{"compound": "Al2NP", "space_group": "Pmc21", "method": "DFT-HSE06", "theoretical Eg [eV]": 1.4}
{"compound": "Cu2ScAlSe4", "space_group": "I-42m", "system": "+1.5% biaxial strain in the (001) plane, other dimensions held", "method": "DFT-PBEsol", "remark": "doubtful", "one-third of the trace of the high-frequency dielectric tensor": 8.737, "n∞ (orientational average)": 2.956}
{"compound": "ScAu5", "space_group": "P4/mmm", "method": "PET-OMAD-S (machine-learned potential)", "lowest zone-center optical phonon frequency (negative if imaginary) [cm^-1]": 56.27}
{"compound": "Fe3PbSi2", "space_group": "P-6m2", "method": "r²SCAN+rVV10", "enthalpy of formation [eV atom⁻¹]": 0.2}